When a free-standing (001) film of 6 cation layers cut from polar orthorhombic (Pca21) ZrO2 (polar axis c, 1×2 cell, with 2 × (OH⁻ added on the positive face and H⁺ added on the negative face), doped with 1 Be for Zr and 1 O vacancy per 53 Å² cell, dopants in the outermost cation layer at the polarization's negative face) is calculated with PBEsol on r2SCAN+rVV10 geometries (remark: the same calculation in r2SCAN+rVV10 missed its lab check; includes a rearrangement of a face with the dopants in the middle), the Be segregation energy from the middle of the slab, negative values favourable is -1.209 eV per Be.